DFT results

r2SCAN+rVV10 predicts that Ge34Sb5 (space group P-1) has a modulus of elasticity in shear of 38 GPa and a Young's modulus E of 95 GPa.
r2SCAN+rVV10 predicts that distorted perovskite HfS3Sr has a modulus of elasticity in shear of 44 GPa and a Young's modulus E of 111 GPa.
r2SCAN+U predicts that ordered Sr0.75Ca2.25N2 (space group R-3) has a modulus of elasticity in shear of 32 GPa and a Young's modulus E of 82 GPa.
DFT-r2SCAN predicts that strontium hafnium oxide (Sr6HfO8) (space group Fm-3m) has a modulus of elasticity in shear of 59 GPa and a Young's modulus E of 147 GPa.
DFT-r2SCAN predicts that potassium tantalum selenide (K4Ta2Se9) (space group P1) has a modulus of elasticity in shear of 6 GPa and a Young's modulus E of 15 GPa.
r2SCAN+rVV10 gives GaTaMo2Te3 (space group P21/m) a modulus of elasticity in shear of 23 GPa and a Young's modulus E of 57 GPa.
DFT-r2SCAN predicts that YTh5 intermetallic (space group P-3m1) has a modulus of elasticity in shear of 37 GPa and a Young's modulus E of 89 GPa.
DFT-r2SCAN predicts that Ti8N5 (space group P-4m2) has a modulus of elasticity in shear of 105 GPa and a Young's modulus E of 271 GPa.
DFT-r2SCAN gives half-Heusler IrSbTi a modulus of elasticity in shear of 71 GPa and a Young's modulus E of 188 GPa.
r2SCAN+rVV10 predicts that Zr3Ru4Bi intermetallic (space group P4/mmm) has a modulus of elasticity in shear of 78 GPa and a Young's modulus E of 204 GPa.
DFT-r2SCAN predicts that NaCrTiO4 (space group P21/c) has a modulus of elasticity in shear of 94 GPa and a Young's modulus E of 235 GPa.
DFT-r2SCAN gives Ta6Au5C4 (space group R-3m) a modulus of elasticity in shear of 85 GPa and a Young's modulus E of 224 GPa.
r2SCAN+U+rVV10 predicts that B2Cu3O6 (space group I-4) has a modulus of elasticity in shear of 37 GPa and a Young's modulus E of 92 GPa.